{"compound": "TiMnB4 (titanium manganese boride)", "space_group": "P6/mmm", "method": "r2SCAN", "imaginary part of the dielectric constant due to interband transitions at 3 eV": 12, "imaginary part of the dielectric constant due to interband transitions at 5 eV": 8.5}
{"compound": "Ba2Sn(OH)8", "space_group": "P21/c", "method": "r2SCAN", "electric field gradient (EFG) V_zz at barium nuclei [×10²¹ V/m²]": -9.76, "EFG asymmetry parameter η at the Ba site": 0.64, "magnitude of e²qQ/h at the Ba site [MHz]": 55.7, "highest Ba NQR frequency [MHz]": 29.7, "electric field gradient (EFG) V_zz at tin nuclei [×10²¹ V/m²]": -4.72, "EFG asymmetry parameter η at the Sn site": 0.78}
{"compound": "intermetallic BaMg4Sn8", "space_group": "I4/mmm", "method": "r2SCAN", "average atomic basin volume of barium from Bader analysis [Å³]": 29.1, "average atomic basin volume of magnesium from Bader analysis [Å³]": 8.3, "average atomic basin volume of tin from Bader analysis [Å³]": 35.6}
{"compound": "C17H16BrNO3S", "space_group": "P-1", "method": "r2SCAN+rVV10 shifted to the HSE06 gap", "threshold energy for direct absorption of 1 per micrometer [eV]": 4.14, "calculated E_onset − E_g [eV]": 0.00, "threshold energy for direct absorption of 10 per micrometer [eV]": 4.45, "direct-transition absorption coefficient α(589 nm) [per μm]": 0.00, "maximum theoretical PV efficiency for a 0.5-micrometer-thick absorber (direct absorption only) [%]": 0.0}
{"compound": "Ba4BiSbO", "space_group": "Cmcm", "method": "r2SCAN+rVV10", "first-neighbor distance r(Ba–O) [Å]": 2.64, "first-neighbor distance r(Ba–Sb) [Å]": 3.47, "first-neighbor distance r(Ba–Bi) [Å]": 3.60}
{"compound": "intermetallic Sc6Cu5", "space_group": "Immm", "method": "r2SCAN", "Drude plasma frequency [eV]": 3.17, "rms Fermi velocity ⟨v_F²⟩^(1/2) [×10⁵ m/s]": 3.29, "ρλ [×10⁻¹⁶ Ω m²]": 17.2, "lowest plasma frequency ω_p [eV]": 2.02, "ω_p,max [eV]": 4.17, "ρ_0λ along the best axis [×10⁻¹⁶ Ω m²]": 10.0}
{"compound": "CaPtO3 (calcium platinum oxide)", "space_group": "P6322", "method": "r2SCAN + SOC", "energy separation of the spin-split valence bands [meV]": 34, "valence-band spin-splitting constant [eV Å]": 0.36, "SOC-induced conduction-band spin splitting [meV]": 31, "conduction-band spin-splitting coefficient α [eV Å]": 0.47}
{"compound": "BaRh2P2 (barium rhodium phosphide)", "space_group": "C2/c", "method": "r2SCAN", "Ba 5p PDOS per atom integrated over occupied states": 6.0, "occupied Ba 5p band center relative to the Fermi level [eV]": -13.60, "Rh 4d PDOS per atom integrated over occupied states": 8.4, "occupied Rh 4d band center relative to the Fermi level [eV]": -3.30, "P 3p PDOS per atom integrated over occupied states": 3.7, "occupied P 3p band center relative to the Fermi level [eV]": -4.33}
{"compound": "La2OSe2", "space_group": "Ibam", "method": "r2SCAN shifted to the HSE06 gap", "refractive index for 589 nm light polarised parallel to the a-axis": 2.64, "index of refraction for b-polarized light (589 nm)": 2.77, "refractive index n_c at 589 nm": 2.68}
{"compound": "half-Heusler ZrNiBi", "method": "r2SCAN", "Bi 6p PDOS per atom integrated over occupied states": 3.7, "occupied Bi 6p band center relative to the Fermi level [eV]": -4.51}
{"compound": "GdGa3(BO3)4", "space_group": "R32", "method": "r2SCAN", "calculated band gap E_g [eV]": 4.29}
{"compound": "Nb2V2W3", "space_group": "C2/m", "method": "r2SCAN", "L* (CIELAB colour)": 80, "redness (a*)": 1, "CIELAB yellow-blue coordinate b*": 1, "CIELAB chroma": 1}
{"compound": "Ga2SnCl8 (gallium tin chloride)", "space_group": "C2/m", "method": "r2SCAN+rVV10", "first-neighbor distance r(Ga–Cl) [Å]": 2.14, "first-neighbor distance r(Sn–Cl) [Å]": 2.82}
{"compound": "Zr3Si2 (zirconium silicide)", "space_group": "P4/mbm", "method": "r2SCAN", "R at λ = 450 nm [%]": 44, "R at λ = 550 nm [%]": 49, "R at λ = 633 nm [%]": 51, "R at λ = 650 nm [%]": 52}
{"compound": "KCaCu2Cl6 (potassium calcium copper chloride)", "space_group": "P-1", "method": "HSE06", "calculated spin-resolved band gap (one channel) [eV]": 5.71}
{"compound": "intermetallic Sr3Ag7Al2", "space_group": "R-3m", "method": "r2SCAN", "Ag 4d PDOS per atom integrated over occupied states": 9.8, "occupied Ag 4d band center relative to the Fermi level [eV]": -5.16, "Al 3p PDOS per atom integrated over occupied states": 2.6, "occupied Al 3p band center relative to the Fermi level [eV]": -3.00}
{"compound": "MgNiAu2O6 (magnesium nickel gold oxide)", "space_group": "C2/c", "method": "r2SCAN+U", "volume [Å³/atom]": 11.7}
{"compound": "Ca2TiWO6 (calcium titanium tungsten oxide)", "space_group": "P21/c", "method": "r2SCAN+U", "maximum local spin magnetic moment μ_spin within a sphere [Bohr magnetons]": 0.85, "energy difference E_non-AM − E_AM between the most stable non-altermagnetic and altermagnetic orders [meV per magnetic atom]": -22}
{"compound": "Sr2Pd3PtSi4 (strontium palladium platinum silicide)", "space_group": "P-4m2", "method": "r2SCAN", "4d-projected local density of states at the Fermi level per eV per strontium atom": 0.42, "4d-projected local density of states at the Fermi level per eV per palladium atom": 0.23, "5d-projected local density of states at the Fermi level per eV per platinum atom": 0.42, "3p-projected local density of states at the Fermi level per eV per silicon atom": 0.46}
{"compound": "Rb4CdV5O15Cl", "space_group": "P4", "method": "r2SCAN + SOC", "energy separation of the spin-split valence bands [meV]": 1, "SOC-induced conduction-band spin splitting [meV]": 0.00}
{"compound": "Zr6AlSn2", "space_group": "P-62m", "method": "r2SCAN", "R at λ = 450 nm [%]": 43, "R at λ = 550 nm [%]": 42, "R at λ = 633 nm [%]": 56, "R at λ = 650 nm [%]": 58}
{"compound": "Na2LiHgF6", "space_group": "P1", "method": "r2SCAN", "E_f [eV atom⁻¹]": -2.30}
{"compound": "NaMnSeS", "space_group": "Pmmn", "method": "r2SCAN", "electric field gradient (EFG) V_zz at sodium nuclei [×10²¹ V/m²]": -0.80, "EFG asymmetry parameter η at the Na site": 0.78, "magnitude of e²qQ/h at the Na site [MHz]": 2.01, "highest Na NQR frequency [MHz]": 1.10, "electric field gradient (EFG) V_zz at manganese nuclei [×10²¹ V/m²]": 2.95, "EFG asymmetry parameter η at the Mn site": 0.29}
{"compound": "intermetallic Mg2MnRh9", "space_group": "P4/mmm", "method": "r2SCAN", "3d-projected local density of states at the Fermi level per eV per manganese atom": 0.59, "4d-projected local density of states at the Fermi level per eV per rhodium atom": 1.12}